[r2SCAN] Ti2Te (Cmcm): colour CIELAB (L*) = 78, colour CIELAB (a*) = 0.00, colour CIELAB (b*) = 1, colour CIELAB (C*) = 1
[r²SCAN+rVV10] YAuGeTe3 (Cmcm): colour CIELAB (L*) = 74, colour CIELAB (a*) = 2, colour CIELAB (b*) = -3, colour CIELAB (C*) = 4
[r2SCAN] La2MnAuC (P4/mmm): colour CIELAB (L*) = 74, colour CIELAB (a*) = 2, colour CIELAB (b*) = 5, colour CIELAB (C*) = 5
[r2SCAN] YIr3Zn2 (P6/mmm): colour CIELAB (L*) = 84, colour CIELAB (a*) = 0.00, colour CIELAB (b*) = 8, colour CIELAB (C*) = 8
[r2SCAN] Sc3Ag3Ge2Si (P-62m): colour CIELAB (L*) = 75, colour CIELAB (a*) = -1, colour CIELAB (b*) = 1, colour CIELAB (C*) = 1
[r2SCAN] MoCr2Ge (P42/mmc): colour CIELAB (L*) = 79, colour CIELAB (a*) = 0.00, colour CIELAB (b*) = 2, colour CIELAB (C*) = 2
[r2SCAN] La3Ag2Sn (Cmmm): colour CIELAB (L*) = 77, colour CIELAB (a*) = 2, colour CIELAB (b*) = 5, colour CIELAB (C*) = 5
[r2SCAN] BiPdSnO6 (P-31c): colour CIELAB (L*) = 58, colour CIELAB (a*) = -1, colour CIELAB (b*) = 8, colour CIELAB (C*) = 8
[r2SCAN] Mg4Zn3 (I4/mmm): colour CIELAB (L*) = 94, colour CIELAB (a*) = 0.00, colour CIELAB (b*) = -1, colour CIELAB (C*) = 1
[r2SCAN] Y4RuAu3 (P4/mmm): colour CIELAB (L*) = 76, colour CIELAB (a*) = -6, colour CIELAB (b*) = 17, colour CIELAB (C*) = 18
[r2SCAN] pyrite-type PtSb2 (Pa-3): colour CIELAB (L*) = 81, colour CIELAB (a*) = -1, colour CIELAB (b*) = -1, colour CIELAB (C*) = 2
[r2SCAN] SrFeSn3 (I4mm): colour CIELAB (L*) = 80, colour CIELAB (a*) = -1, colour CIELAB (b*) = 1, colour CIELAB (C*) = 1